Calculated properties

* CsBeAuS₂ [Cmme]: r2SCAN+rVV10 electron effective mass along a 0.25 m₀, electron effective mass along the c axis 0.46 m₀, electron mass parallel to the b-axis 0.94 m₀
* C₂H₄N₄ [Cc]: r2SCAN+rVV10 electron effective mass at 13° from c* 5.9 m₀, effective mass m_n* for electrons 13° away from the a axis 12 m₀, electron mass parallel to the b-axis 28 m₀
* SbP₂O₇ [Pna2₁]: r²SCAN electron effective mass along a 1.4 m₀, electron mass parallel to the b-axis 1.4 m₀, electron effective mass along the c axis 2.1 m₀
* Pm₂MgTiO₆ [P2₁/c]: r²SCAN electron mass parallel to the b-axis 1.7 m₀, electron effective mass at 8° from the c axis 4.0 m₀, electron eff. mass (8° off the (100) normal) 7.9 m₀
* Ag₃CuO₂ [R3̄m]: r²SCAN electron eff. mass (ab plane) 1.1 m₀, electron effective mass along the c axis 0.95 m₀
* NaIn(PO₄)F [C2/c]: r²SCAN electron effective mass at 18° from c* 0.49 m₀, electron mass parallel to the b-axis 0.50 m₀, effective mass m_n* for electrons 18° away from the a axis 0.55 m₀
* Sr2FeScAsO3 [P4/nmm]: r²SCAN electron eff. mass (ab plane) 0.97 m₀
* BaFe₄O₇ [P6₃/m]: r2SCAN+U electron eff. mass (ab plane) 3.3 m₀, electron effective mass along the c axis 41 m₀